Within HISS, SnTiS2Se2 (C2, monoclinic) is found to have a theoretical band gap of 2.60 eV.
Within r2SCAN+SOC, VMo5 (Cmmm, orthorhombic) is found to have a theoretical band gap of 0.00 eV.